First-principles data

Q: What does rev-vdW-DF2 give for O adatom on Si-terminated Mo3Si(110) at an O precoverage of 17.7 nm⁻² (1.35 nm² of surface per periodic cell) (remark: the surface itself rearranges; the layer rearranges into a lower form than its reference; the layer has a lower arrangement that the search missed; may include a further rebuilding of the surface)?
A: The shortest interfacial O–Si bond, adsorbate O to surface Si is 1.76 Å and the shortest interfacial O–Mo bond, adsorbate O to surface Mo is 2.12 Å.